Task: estimate the harmonic transition-state theory on rev-vdW-DF2 result for Rh(acac)3* -> Rh(CH3C(O)CHC(CH2)O)(acac)2* + H* on Rh(211), NH precoverage 5.6 per nm² (1.78 nm² cell, acac: acetylacetonate) (remark: this method missed its lab check on clean surfaces' barriers; any barrier to entering the layer is left out; may be too fast, as any rise to the separated fragments isn't counted).
Answer: log10 of the reactive sticking probability at 300 °C, assuming no blocking by the layer -0.9

Q: What does harmonic transition-state theory on optB88-vdW//rev-vdW-DF2 give for Si3H8* → SiH3SiH2SiH2* + H* on Ni/Si-terminated NiSi(111) with 1.7 preadsorbed CH2CHCH2 per nm² (surface cell area 1.16 nm²) (remark: the same calculation in rev-vdW-DF2 missed its lab check on clean surfaces' barriers; the saddle has no imaginary mode on a rigid slab; any barrier to entering the layer is left out; the saddle is mainly another motion than the bond's breaking)?
A: The log10 of the reactive sticking probability at 300 °C, assuming no blocking by the layer is -0.1.

Q: What does harmonic transition-state theory on RPBE//rev-vdW-DF2 give for the SiHCl2–Cl bond-breaking step SiHCl3* → SiHCl2* + Cl* on Si-terminated Mo3Si(110) with 3.7 PF3 nm⁻² preadsorbed (surface cell area 1.35 nm²) (remark: a lower path, on which other bonds change too, may exist; any barrier to entering the layer is left out)?
A: The log10 of the reactive sticking probability at 300 °C, assuming no blocking by the layer is -18.0.

Task: estimate the harmonic transition-state theory on r²SCAN+rVV10//rev-vdW-DF2 result for the elementary step CH3CH(CH3)OH* ⟶ CH3C(CH3)OH* + H* on a Ru(0001) surface precovered with 4-isopropyltoluene at 0.6 nm⁻² (1.59 nm² cell, cymene: p-cymene) (remark: the same calculation in rev-vdW-DF2 missed its lab check on clean surfaces' barriers; any barrier to entering the layer is left out; may be too fast, as any rise to the separated fragments isn't counted).
Answer: log10 of the reactive sticking probability at 300 °C, assuming no blocking by the layer -1.8

Q: What does harmonic transition-state theory on rev-vdW-DF2 give for the HCOOH* → HCOO* + H* reaction on toluene-precovered (1.1 toluene/nm²) Mo(110) (surface cell area 1.75 nm²) (remark: this method missed its lab check on clean surfaces' barriers; any barrier to entering the layer is left out)?
A: The log10 of the reactive sticking probability at 300 °C, assuming no blocking by the layer is 0.0.

Q: What does harmonic transition-state theory on rev-vdW-DF2 give for N<sub>2</sub>H<sub>4</sub>(ads) → 2 NH<sub>2</sub>(ads) on Ir(111) with 7.8 preadsorbed Cl atoms per nm² (surface cell area 1.03 nm²) (remark: this method missed its lab check on clean surfaces' barriers; the search may have missed a lower arrangement of the layer; any barrier to entering the layer is left out; the saddle is mainly another motion than the bond's breaking)?
A: The log10 of the reactive sticking probability at 300 °C, assuming no blocking by the layer is 0.0.

Q: What does harmonic transition-state theory on RPBE//rev-vdW-DF2 give for the reaction Al(CH3)3* → Al(CH3)2* + CH3* on Al/Ir-terminated IrAl(110) precovered with 2.9 PF3 per nm² (surface cell area 1.02 nm²) (remark: no saddle, as the path falls straight to the products)?
A: The log10 of the reactive sticking probability at 300 °C, assuming no blocking by the layer is -9.5.

Task: estimate the harmonic transition-state theory on RPBE//rev-vdW-DF2 result for the reaction Si2H6* → SiH3SiH2* + H* on Si-terminated NbSi2(10-12) precovered with 5.2 I per nm² (1.53 nm² cell) (remark: the layer rearranges into a higher form than its reference, and a lower one may exist; any barrier to entering the layer is left out; no saddle, as the path falls straight to the products).
Answer: log10 of the reactive sticking probability at 300 °C, assuming no blocking by the layer -8.7

Q: What does harmonic transition-state theory on optB88-vdW//rev-vdW-DF2 give for the reaction Co(tmeda)Cl2* → Co(CH3N(CH2)CH2CH2N(CH3)CH3)Cl2* + H* on Co/Si-terminated CoSi(100) precovered with 6.4 Cl per nm² (1.56 nm² cell, tmeda: tetramethylethylenediamine) (remark: the same calculation in rev-vdW-DF2 missed its lab check on clean surfaces' barriers; the barrier may be too low, as DFT didn't follow the whole path; any barrier to entering the layer is left out; may be too fast, as any rise to the separated fragments isn't counted)?
A: The log10 of the reactive sticking probability at 300 °C, assuming no blocking by the layer is -5.3.

Q: What does harmonic transition-state theory on rev-vdW-DF2 give for the reaction Pt(CH3)2(CO)2* → Pt(CH3)(CO)2* + CH3* on Si-terminated PtSi(011) (axes b < a < c) precovered with 2.5 H per nm² (surface cell area 1.58 nm²) (remark: this method missed its lab check on clean surfaces' barriers; may be too fast, as any rise to the separated fragments isn't counted)?
A: The log10 of the reactive sticking probability at 300 °C, assuming no blocking by the layer is 0.0.

Task: estimate the harmonic transition-state theory on rev-vdW-DF2 result for the reaction AlH(CH3)2* → Al(CH3)2* + H* on Al-terminated θ-CuAl2(001) precovered with 2.2 hfac per nm² (1.83 nm² cell, hfac: hexafluoroacetylacetonate) (remark: this method missed its lab check on clean surfaces' barriers; the layer has a lower arrangement that the search missed; counts from the reactant's rearranged layer; the search may have missed a lower arrangement of the layer).
Answer: log10 of the reactive sticking probability at 300 °C, assuming no blocking by the layer 0.0

Q: What does harmonic transition-state theory on optB88-vdW//rev-vdW-DF2 give for Ni(iPr-amd)2* -> Ni(CH3CH(CH2)NC(CH3)NCH(CH3)CH3)(iPr-amd)* + H* on NiAl(110) (Al/Ni termination) precovered with 2.4 CH3 per nm² (1.64 nm² cell, iPr-amd: N,N'-diisopropylacetamidinate) (remark: the same calculation in rev-vdW-DF2 missed its lab check on clean surfaces' barriers; any barrier to entering the layer is left out; DFT didn't follow the whole path; may be too fast, as any rise to the separated fragments isn't counted)?
A: The log10 of the reactive sticking probability at 300 °C, assuming no blocking by the layer is 0.0.

Task: estimate the harmonic transition-state theory on RPBE//rev-vdW-DF2 result for Al(CH3)2Cl* → Al(CH3)2* + Cl* on Al/Co-terminated CoAl(110) with 3.3 preadsorbed CH2CHCH2 per nm² (surface cell area 0.91 nm²) (remark: the barrier may be too high, as the path starts above the reactants' lowest state; the layer rearranges into a higher form than its reference, and a lower one may exist; no saddle, and the path may rise further; may be too fast, as any rise to the separated fragments isn't counted).
Answer: log10 of the reactive sticking probability at 300 °C, assuming no blocking by the layer -13.9

Q: What does harmonic transition-state theory on r²SCAN+rVV10//rev-vdW-DF2 give for the elementary step Si<sub>2</sub>Cl<sub>6</sub>* → SiCl<sub>2</sub>SiCl<sub>3</sub>* + Cl* on the Si termination of TaSi<sub>2</sub>(10-12) at 15.7 nm⁻² F precoverage (surface cell area 1.53 nm²) (remark: the same calculation in rev-vdW-DF2 missed its lab check on clean surfaces' barriers; the layer has a lower arrangement that the search missed; the barrier may be far too high, as the path may not begin at the reactant's lowest pose; the surface itself rearranges; counts from the reactant's rearranged layer; the top may be too high, as its layer is in a higher form than the reactant's; the search may have missed a lower arrangement of the layer; may include a further rebuilding of the surface; no saddle was found on the path; may be too fast, as any rise to the separated fragments isn't counted)?
A: The log10 of the reactive sticking probability at 300 °C, assuming no blocking by the layer is -21.9.

Task: estimate the harmonic transition-state theory on optB88-vdW//rev-vdW-DF2 result for the reaction Al(CH3CH(CH2)CH3)3* → Al(CH3CH(CH2)CH3)2* + CH3CH(CH2)CH3* on Al-terminated RuAl(100) precovered with 1.9 CH3CH(CH2)CH3 per nm² (1.61 nm² cell) (remark: the same calculation in rev-vdW-DF2 missed its lab check on clean surfaces' barriers; any barrier to entering the layer is left out; may be too fast, as any rise to the separated fragments isn't counted).
Answer: log10 of the reactive sticking probability at 300 °C, assuming no blocking by the layer 0.0

Q: What does harmonic transition-state theory on RPBE//rev-vdW-DF2 give for the reaction Mo(CO)6* → Mo(CO)5* + CO* on Si-terminated tetragonal MoSi2(112) precovered with 3.6 N(CH3)2 per nm² (surface cell area 1.65 nm²) (remark: may be too fast, as any rise to the separated fragments isn't counted)?
A: The log10 of the reactive sticking probability at 300 °C, assuming no blocking by the layer is -47.9.

Task: estimate the harmonic transition-state theory on RPBE//rev-vdW-DF2 result for the loss of one F atom from adsorbed Al(CH3)F2 to the Pt(111) surface, leaving Al(CH3)F* and F*.
Answer: base-10 logarithm of the reactive sticking coefficient at 300 °C -10.8

Task: estimate the harmonic transition-state theory on rev-vdW-DF2 result for the reaction Ti(CH3)Cl3* → Ti(CH2)Cl3* + H* on Al-terminated γ-TiAl(110) precovered with 8.8 Cl per nm² (surface cell area 1.37 nm²) (remark: this method missed its lab check on clean surfaces' barriers; the layer has a lower arrangement that the search missed; the surface itself rearranges; counts from the reactant's rearranged layer; the search may have missed a lower arrangement of the layer; may include a further rebuilding of the surface; the layer is metastable; may be too fast, as any rise to the separated fragments isn't counted).
Answer: log10 of the reactive sticking probability at 300 °C, assuming no blocking by the layer -11.0

Q: What does harmonic transition-state theory on r²SCAN+rVV10//rev-vdW-DF2 give for the reaction Co(EtCp)2* → Co(cyclo[C(CHCH3)CHCHCHCH])(EtCp)* + H* on Si-terminated CoSi2(111) precovered with 5.4 Cl per nm² (1.49 nm² cell) (remark: the same calculation in rev-vdW-DF2 missed its lab check on clean surfaces' barriers; may be too fast, as any rise to the separated fragments isn't counted)?
A: The log10 of the reactive sticking probability at 300 °C, assuming no blocking by the layer is 0.0.

Task: estimate the harmonic transition-state theory on optB88-vdW//rev-vdW-DF2 result for the reaction WOF4* → WF4* + O* on Si-terminated tetragonal WSi2(112) precovered with 14.5 Si per nm² (1.24 nm² cell) (remark: the same calculation in rev-vdW-DF2 missed its lab check on clean surfaces' barriers; the search may have missed a lower arrangement of the layer; only an estimate, as no saddle converged; may be too fast, as any rise to the separated fragments isn't counted).
Answer: base-10 logarithm of the reactive sticking coefficient at 300 °C -1.5

Task: estimate the harmonic transition-state theory on rev-vdW-DF2 result for the reaction Ti(C6H6)2* → Ti(cyclo[CCHCHCHCHCH])(C6H6)* + H* on Si-terminated C54-TiSi2(111) precovered with 1.7 C6H6 per nm² (surface cell area 1.82 nm²) (remark: this method missed its lab check on clean surfaces' barriers; the barrier may be too low, as DFT didn't follow the whole path; any barrier to entering the layer is left out; may be too fast, as any rise to the separated fragments isn't counted).
Answer: log10 of the reactive sticking probability at 300 °C, assuming no blocking by the layer -0.1

Q: What does harmonic transition-state theory on optB88-vdW//rev-vdW-DF2 give for the reaction AlI3* → AlI2* + I* on Al/Sc-terminated Al3Sc(111) precovered with 2.5 (MeCp) per nm² (surface cell area 2.03 nm²) (remark: the same calculation in rev-vdW-DF2 missed its lab check on clean surfaces' barriers; the surface itself rearranges; may include a further rebuilding of the surface; may be too fast, as any rise to the separated fragments isn't counted)?
A: The log10 of the reactive sticking probability at 300 °C, assuming no blocking by the layer is 0.0.